[r2SCAN + one-dimensional multiphonon theory with HSE06 coupling] α-Al2O3 (space group R-3c), Ag on Al's site, net spin 1 μB at charge +1 and 2 μB at charge 0 (remark: from an extrapolated curve; other routes probably dominate; depends on where the coupling is taken; such values missed their lab check badly, and real capture can be far faster): direct multiphonon hole capture cross-section at 300 K, charge state 0 = 1.8e-20 cm²
[HSE06 + one-dimensional multiphonon theory] Si-I, Ge_Si–Au_Si, total spin moment of 2 μB in the +1 charge state and 3 μB in the 0 charge state (remark: the spin is unsure; from an extrapolated curve; such values missed their lab check badly, and real capture can be far faster): direct multiphonon hole capture cross-section at 300 K, charge state 0 = 4.9e-15 cm², direct multiphonon hole capture cross-section at 150 K, charge state 0 = 2.6e-15 cm², direct multiphonon hole capture cross-section at 450 K, charge state 0 = 6.3e-15 cm², hole capture coefficient Cp at 300 K by direct multiphonon capture, initial charge state 0 = 7.6e-08 cm³/s, Ea(σp) near 300 K, q = 0 before capture = 0.02 eV